Simulation summary

DFT (LDA) gives Ta3NbS8 [#71] a D(E) averaged from about 0.4 eV below to about 0.4 eV above E_F of 0.525 states/eV per atom.